Calculated properties

* BiSbSe3 (space group Pmn21), two-dimensional (2D) nanosheet, 1 layer thick: HSE06+D3(BJ) (remark: doubtful) IP 5.61 eV